bare NiSi(010), in the setting Pnma, whose b is the shortest axis, surface Si atom (bonded to 4 Ni and Si, and to Al of the adsorbate; 0.1 Å above the adsorbate-free surface's top heavy atom; one of 2 alike) beside reacted AlHMe2 (split into CH4Al (on Ni and Si) and CH3 (on Si)), coverage 0.89 per nm² | r2SCAN+rVV10 (remark: the thin slab distorts; the surface is metastable, as it has a lower form; other products may be lower) | length of the shortest silicon–nickel bond 2.27 angstrom | distance from Si to its farthest bonded Ni neighbor 2.44 angstrom | interatomic distance between bonded Si atoms 2.51 angstrom | Si(surface)-Al(adsorbate) bond distance 2.54 angstrom